Cr4WMo in Pmma, #51 | PET-OMat-S (machine-learned potential) | atomic volume 13.1 Å³ per atom
Ir3Te4 in R-3m, #166 | rev-vdW-DF2 | atomic volume 23.5 Å³ per atom
AuAgPt6 in P4/mmm, #123, +3% biaxial strain parallel to (001) | DFT-r2SCAN | atomic volume 16.0 Å³ per atom
Lu4CGa2 in I4/mmm, #139 | vdW-DF-cx | atomic volume 21.5 Å³ per atom
Mo3Ti in Fm-3m, #225, +3% biaxial strain parallel to (111) | DFT-PBEsol | atomic volume 15.7 Å³ per atom
GaZnPdIr2FeTi2 in I2_12_12_1, #24, +1.2% strain applied along the [100] axis | DFT-r2SCAN | atomic volume 13.9 Å³ per atom
Ba2MnSeO6 in P4/mmm | DFT-HSE06 (remark: not the ground state) | atomic volume 12.8 Å³ per atom
FeCo2Al4 in I4/mmm | DFT-PBEsol | atomic volume 12.7 Å³ per atom
MoMg3N4 in Pmn2_1, #31, +1.5% biaxial strain parallel to (010) | DFT-PBEsol | atomic volume 12.9 Å³ per atom
MnPd2Ga in Fm-3m | MACE-MPA-0 (machine-learned potential) | atomic volume 15.0 Å³ per atom
InLaCa2S4 in P2/m, #10, +1.2% biaxial strain parallel to (001) | DFT-r2SCAN | atomic volume 25.9 Å³ per atom
Co3Zn in Imm2 | MACE-MPA-0 (machine-learned potential) | atomic volume 11.6 Å³ per atom
AlCuAgHf in F-43m, #216 | DFT-PBEsol | atomic volume 15.9 Å³ per atom
CdGe3C2 in P3m1, #156 | DFT-r2SCAN | atomic volume 16.9 Å³ per atom
LiNbO3-type zinc metatitanate | DFT-r2SCAN | atomic volume 10.3 Å³ per atom
C4H4I2CdN2 in C2/c, #15 | r2SCAN+D3(BJ) | atomic volume 16.0 Å³ per atom
PbGeSeO6 in P312 | MACE-MPA-0 (machine-learned potential) | atomic volume 13.3 Å³ per atom
Co3FeSc2 in R-3m, #166, -0.8% biaxial strain parallel to (0001) | DFT (LDA) (remark: doubtful) | atomic volume 12.4 Å³ per atom
FeCu5 in Cmmm, #65 | DFT-PBEsol | atomic volume 11.4 Å³ per atom
sodium hydrogen selenide in P2_1/m, #11 | DFT (LDA) | atomic volume 17.6 Å³ per atom
TiBa3O5 in P-43m, #215 | DFT-r2SCAN | atomic volume 19.6 Å³ per atom
Sr2CdO3 in C2/m, #12 | DFT-PBEsol | atomic volume 15.3 Å³ per atom
BaMg2Hg3O6 in C2/m | MACE-MPA-0 (machine-learned potential) | atomic volume 16.9 Å³ per atom
CI2Se4 in Pna2_1, #33, at a pressure of 4 GPa | r2SCAN+D3(BJ) | atomic volume 25.2 Å³ per atom
PtCdLa2O6 in R-3, #148, -1.2% strain applied along the [1-100] axis | PET-OMAD-S+D3(BJ) (machine-learned potential) | atomic volume 13.4 Å³ per atom
RuKO3 in P2_1/c, #14, +1% biaxial strain parallel to (001) | DFT-PBEsol | atomic volume 20.0 Å³ per atom
Al3Co2 in P-3m1, #164 | DFT-PBEsol | atomic volume 13.3 Å³ per atom
krypton in Fm-3m, #225, at a pressure of 4 GPa | r2SCAN+D3(BJ) | atomic volume 32.3 Å³ per atom
ZnCu2Al2S6 in P1 | DFT-r2SCAN | atomic volume 19.7 Å³ per atom
Fe3Ta2Hf in P4/mmm, #123 | DFT-PBEsol | atomic volume 14.2 Å³ per atom
LaY2RhPd2Al3 in Amm2, -3% uniaxial strain along [001] | DFT-PBEsol | atomic volume 19.6 Å³ per atom
CdMg7Si4 in P-43m, #215 | PET-OMat-S (machine-learned potential) | atomic volume 21.6 Å³ per atom